Calculated properties

Within optB88-vdW//rev-vdW-DF2, AlH3Cl(ads) → AlH2Cl(ads) + H(ads) on the Mo(110) surface (remark: this method puts whole depositions too far uphill; a bond is so stretched that an adsorbate may be little more than its pieces) is found to have a reaction energy (each species adsorbed separately) of -0.53 eV.